First-principles data

Rb2MnBr4 [P21/m] by r2SCAN+U+rVV10 -> total magnetic moment per atom 0.00 Bohr magnetons per atom
NbPdAs$_{2}$ [Pnma, No. 62] by r2SCAN -> σ$_{abs}$/V for a small spherical nanoparticle in water at λ = 400–700 nm 12 μm²/μm³, σ$_{abs}$/V for a small spherical nanoparticle in water at λ = 700–1350 nm 4.5 μm²/μm³
CuAuAl$_{4}$ [P4/mmm, No. 123] by r2SCAN -> d$_{NN}$(Cu–Al) 2.49 Å, d$_{NN}$(Au–Al) 2.61 Å
Mg$_{2}$V$_{2}$O$_{7}$ [C2/m, No. 12] by r2SCAN -> compression modulus 114 GPa
V$_{10}$Ge$_{7}$ [P-31m, No. 162] by r2SCAN -> modulus of rigidity (G) 102 GPa, E-modulus 241 GPa, Poisson's ratio 0.18, crystal density 7.06 g/cm3, bulk modulus 125 GPa, A$_{U}$ 0.20
LaMgIn$_{2}$ [Cmcm, No. 63] by r2SCAN -> orbital-resolved DOS at E$_{F}$ for La 5d (eV⁻¹ per La atom) 0.91, orbital-resolved DOS at E$_{F}$ for La 4f (eV⁻¹ per La atom) 0.11, orbital-resolved DOS at E$_{F}$ for In 5s (eV⁻¹ per In atom) 0.077, orbital-resolved DOS at E$_{F}$ for In 5p (eV⁻¹ per In atom) 0.39
ScRh$_{2}$Sn [I4/mmm, No. 139] by r2SCAN -> spectral reflectance R(λ) at 450 nm 43 %, spectral reflectance R(λ) at 550 nm 46 %, spectral reflectance R(λ) at 633 nm 48 %, spectral reflectance R(λ) at 650 nm 49 %
KMgBe2F8 [P-1] by r2SCAN -> E$_{f}$ -3.20 eV/atom
Na$_{2}$Pb$_{2}$OsO$_{6}$ [C2/m, No. 12] by r2SCAN -> net magnetization 0.13 T, spin polarization at the Fermi level 100 %
CuMnSe$_{2}$ [P-4m2, No. 115] by HSE06 -> theoretical band gap 0.00 eV
Cs$_{2}$NaRhBr$_{6}$ [P-3m1, No. 164] by r2SCAN+rVV10 shifted to the HSE06 gap -> n$_{∞}$ 1.92, ε$_{inf}$ 3.67, index of refraction at 589 nm 1.99, static electronic birefringence 0.038, birefringence at a wavelength of 589 nm 0.052, Abbe value 15
Li2Cr2(HPO4)3(PO4) [P1] by HSE06 -> theoretical band gap 0.13 eV
Cs$_{2}$NiSF$_{6}$ [I4/mmm, No. 139] by r2SCAN+U -> hole eff. mass (ab plane) 29 m_0, hole eff. mass (c direction) 35 m_0
SrPdCuGa$_{2}$ [P4/nmm, No. 129] by r2SCAN -> Re(ε) at 633 nm -16, imaginary part of the dielectric constant at a wavelength of 633 nm 13
KLi$_{2}$(OH)$_{3}$ [P2$_{1}$/m, No. 11] by r2SCAN+rVV10 -> DOS effective mass m$_{d}$* of the conduction band 0.54 m_0, conduction-band effective DOS at room temperature 1e+19 per cm³, energy distance from the lowest conduction band to the next 1.86 eV, hole effective mass m$_{p}$* 5.9 m_0, hole density-of-states effective mass 10 m_0, N$_{V}$ (300 K) 8.2e+20 per cm³
Ca3Ag7Ga4 [C2/m] by r2SCAN -> width of the hyperbolic region 0.00 eV, average interband ε₂ between 800 and 2500 nm 45
SrPdAuGa$_{2}$ [P4/nmm, No. 129] by r2SCAN -> V/N 20.7 Å^3/atom
LaIrAl3 [I4mm] by r2SCAN -> width of the hyperbolic region 0.00 eV, average interband ε₂ between 800 and 2500 nm 43
C$_{8}$H$_{11}$CdN$_{9}$O$_{10}$ [P-1, No. 2] by r2SCAN+rVV10 -> average net Bader charge per Cd atom 1.40 e, average net Bader charge per C atom 0.88 e, average net Bader charge per O atom -0.82 e, average net Bader charge per N atom -0.57 e, average net Bader charge per H atom 0.45 e
Rb$_{2}$LaCeTe$_{4}$ [P2/m, No. 10] by r2SCAN+rVV10 shifted to the HSE06 gap -> refractive index along c* at a wavelength of 589 nm 2.31, n (E ∥ b, λ = 589 nm) 2.48, real part of the refractive index for E ∥ a at 589 nm 2.48
La10Si3Sb3 [P-62m] by r2SCAN -> modulus of rigidity (G) 28.6 GPa, E-modulus 72.6 GPa, Poisson's ratio 0.27, crystal density 6.00 g/cm3, bulk modulus 51.7 GPa, A$_{U}$ 0.07
Li8TcO6 [R-3] by r2SCAN -> spacing between the uppermost valence band and the next one of like spin 0.05 eV
AcGaOS$_{2}$ [Pbcm, No. 57] by r2SCAN -> E$_{f}$ -2.20 eV/atom
Nd3NbO7 [Cmcm] by r2SCAN (remark: 4f levels left out) -> energy above the convex hull 10 meV atom⁻¹, crystal density 6.72 g/cm3